Simulation summary

Within N12, monoclinic BaCoTaO5 in C2/c is found to have a total magnetic moment per atom of 0.50 Bohr magnetons per atom.
A Lu atom occupying a Sc lattice site (Lu(Sc)) (15-fold site) in hexagonal Sc5Si3 in P6_3/mcm (1 in 30) was studied in PET-OMAD-S (machine-learned potential), where its substitutional energy equals 0.21 eV.
An Y atom occupying a La lattice site (Y(La)) (next to 4 Fe and 10 Sn) in monoclinic La3Fe2Sn7 in P2/m (1 in 6) was studied in PET-OMat-S (machine-learned potential), where its substitutional energy equals 0.56 eV.
A two-dimensional structure of hexagonal nickel chloride in P6_3mc (2 layers) was studied in rVV10, where its computed band gap equals 1.14 eV. Measurements on bulk NiCl2 (phase not stated) find a band gap of 4.7 eV (charge-transfer gap).
Within PET-OMat-S (machine-learned potential), a monoclinic nickel metavanadate(001) slab in C2/c (5.3 Å film) is found to have a surface energy of 0.57 J m-2.
A S atom occupying an O lattice site (S(O)) in hexagonal cesium auride oxide in P6_3/mmc (1 in 6) was studied in r²SCAN50, where its computed max. energy gap near EF equals 4.777 eV and its computed electronic gap between occupied and empty levels equals 4.777 eV.
Within DFT (PBEsol), a monoclinic V2Mo5(001) slab in C2/m (20.4 Å film) is found to have a surface energy of 3.57 J m-2.
Within DFT (PBEsol), Mg6VZnO8 in P4/mmm is found to have a DOS within ~0.4 eV of EF of 0.093 states/eV per atom, a spin polarization ratio near the Fermi energy of 88.86 % and a maximum local spin moment of 2.263 μB.